Calculated properties

Q: What does r²SCAN give for hexagonal YMgIr (P-62m, No. 189)?
A: The volume-normalised absorption cross-section of a small spherical particle in water over 400–700 nm is 15 μm²/μm³ and the volume-normalised absorption cross-section of a small spherical particle in water over 700–1350 nm is 4.0 μm²/μm³.

Task: estimate the r²SCAN result for tetragonal ScMgPd4Ga2 (P4/mmm, No. 123).
Answer: volume-normalised absorption cross-section of a small spherical particle in water over 400–700 nm 21 μm²/μm³ and volume-normalised absorption cross-section of a small spherical particle in water over 700–1350 nm 8.9 μm²/μm³

Task: estimate the r²SCAN result for cubic TiW2Mn (F-43m, No. 216).
Answer: volume-normalised absorption cross-section of a small spherical particle in water over 400–700 nm 12 μm²/μm³ and volume-normalised absorption cross-section of a small spherical particle in water over 700–1350 nm 3.2 μm²/μm³

Q: What does r²SCAN give for tetragonal NbMn3Rh4 (P4/mmm, No. 123)?
A: The volume-normalised absorption cross-section of a small spherical particle in water over 400–700 nm is 11 μm²/μm³ and the volume-normalised absorption cross-section of a small spherical particle in water over 700–1350 nm is 3.0 μm²/μm³.

Q: What does r²SCAN give for tetragonal TiWCr (I4mm, No. 107)?
A: The volume-normalised absorption cross-section of a small spherical particle in water over 400–700 nm is 9.2 μm²/μm³ and the volume-normalised absorption cross-section of a small spherical particle in water over 700–1350 nm is 4.0 μm²/μm³.

Q: What does r²SCAN give for orthorhombic ScMg2Sn3 (Cmmm, No. 65)?
A: The volume-normalised absorption cross-section of a small spherical particle in water over 400–700 nm is 12 μm²/μm³ and the volume-normalised absorption cross-section of a small spherical particle in water over 700–1350 nm is 3.9 μm²/μm³.

Task: estimate the r²SCAN result for tetragonal Sr2IrCu3Ga4 (P-4m2, No. 115).
Answer: volume-normalised absorption cross-section of a small spherical particle in water over 400–700 nm 26 μm²/μm³ and volume-normalised absorption cross-section of a small spherical particle in water over 700–1350 nm 4.0 μm²/μm³

Q: What does r²SCAN give for monoclinic Ca5Al4 (C2/m, No. 12)?
A: The volume-normalised absorption cross-section of a small spherical particle in water over 400–700 nm is 32 μm²/μm³ and the volume-normalised absorption cross-section of a small spherical particle in water over 700–1350 nm is 6.3 μm²/μm³.

Q: What does r²SCAN give for orthorhombic MnFe5 (Cmmm, No. 65)?
A: The volume-normalised absorption cross-section of a small spherical particle in water over 400–700 nm is 16 μm²/μm³ and the volume-normalised absorption cross-section of a small spherical particle in water over 700–1350 nm is 7.1 μm²/μm³.

Q: What does r²SCAN give for tetragonal NbPd3Al2 (P4/mmm, No. 123)?
A: The volume-normalised absorption cross-section of a small spherical particle in water over 400–700 nm is 23 μm²/μm³ and the volume-normalised absorption cross-section of a small spherical particle in water over 700–1350 nm is 5.3 μm²/μm³.

Task: estimate the r²SCAN result for tetragonal Ca2Zn4InGe3 (P-4m2, No. 115).
Answer: volume-normalised absorption cross-section of a small spherical particle in water over 400–700 nm 10 μm²/μm³ and volume-normalised absorption cross-section of a small spherical particle in water over 700–1350 nm 6.4 μm²/μm³

Q: What does r²SCAN give for SrCuGa2 (Cmcm)?
A: The volume-normalised absorption cross-section of a small spherical particle in water over 400–700 nm is 17 μm²/μm³ and the volume-normalised absorption cross-section of a small spherical particle in water over 700–1350 nm is 7.7 μm²/μm³.